## adatom of fluorine on the RuAl(100) surface terminated by aluminum atoms, least tightly bound of 4 adsorbed F per cell (5.6 per nm²), on its energetically most favorable site, with the others kept on the surface
rev-vdW-DF2 results
remark: has an imaginary mode, so a lower structure may lie near
height of F above the clean surface's top atoms: 1.88 Å
distance from F to the nearest Al: 1.70 Å
distance from F to the nearest other F of the layer: 4.23 Å
Bader charge of F: -0.86 e